Simulation summary

[r2SCAN+rVV10] Cr2Ta5 (C2/m): electronic density of states near the Fermi level (within about 0.2 eV) = 0.909 states/eV per atom
[DFT (r2SCAN)] TiCu3 (Pmmn): electronic density of states near the Fermi level (within about 0.2 eV) = 0.617 states/eV per atom